First-principles data

When NaCu₂ [Fd3̄m, no. 227] is calculated with HISS, the theoretical bandgap energy is 0.0 eV.